First-principles data

r2SCAN meta-GGA run on KVP2S7 (C2) finished: conduction-band effective mass = 9.80 m_0
r2SCAN meta-GGA run on Pb2GeF8 (#12) finished: conduction-band effective mass = 0.88 m_0
r²SCAN+U run on Sr2YCu2NiO7 (#46) finished: conduction-band effective mass = 1.00 m_0
r²SCAN+U run on Ca3ZnCoO6 (#15) finished: conduction-band effective mass = 11.00 m_0
r2SCAN meta-GGA run on K2CdSn (Cmcm) finished: conduction-band effective mass = 0.54 m_0
r²SCAN+U run on Ba2Y2Mn4O11 (Cmmm) finished: conduction-band effective mass = 1.50 m_0
r2SCAN meta-GGA run on Pa6NpN12 (#148) finished: conduction-band effective mass = 37.00 m_0
r2SCAN meta-GGA run on CuInZrSeS2 (#63) finished: conduction-band effective mass = 0.83 m_0
r²SCAN+rVV10 run on GdAgTe2 (#113) finished: conduction-band effective mass = 0.65 m_0
r2SCAN meta-GGA run on LiAg2AlF6 (Fm-3m) finished: conduction-band effective mass = 0.49 m_0
r2SCAN meta-GGA run on Y4AlSiO8N (#14) finished: conduction-band effective mass = 0.59 m_0
r²SCAN+U run on Ca4Al3CrSiBO14 (#1) finished: conduction-band effective mass = 11.00 m_0
r²SCAN+rVV10 run on ZrSeS (P21/m) finished: conduction-band effective mass = 0.74 m_0
r²SCAN+rVV10 run on BaCa2SbAs (#99) finished: conduction-band effective mass = 0.53 m_0
r²SCAN+U run on Ba4FeRh2O9 (P321) finished: conduction-band effective mass = 2.30 m_0
r²SCAN+rVV10 run on YBiBr6 (#5) finished: conduction-band effective mass = 2.20 m_0
r²SCAN+U run on Li3MnRuO6 (#5) finished: conduction-band effective mass = 8.20 m_0
r²SCAN+U run on Na2PbCoO4 (I-4) finished: conduction-band effective mass = 0.29 m_0
r²SCAN+rVV10 run on Cs2NaLuAt6 (#225) finished: conduction-band effective mass = 0.24 m_0
r²SCAN+rVV10 run on Ba2NpCl8 (#12) finished: conduction-band effective mass = 15.00 m_0
r²SCAN+rVV10 run on Ba4In2Se2S5 (P4/mbm) finished: conduction-band effective mass = 0.42 m_0
r²SCAN+rVV10 run on SrAu2Br8 (#97) finished: conduction-band effective mass = 0.56 m_0
r²SCAN+U run on ZnCrO(PO4) (C2/c) finished: conduction-band effective mass = 2.50 m_0
r²SCAN+rVV10 run on Ba5Sb2O2 (#12) finished: conduction-band effective mass = 0.96 m_0